Calculated properties

## CdCl4Zn, free-standing 2D crystal
HSE06@PBE results
calculated VBM–CBM gap: 5.39 eV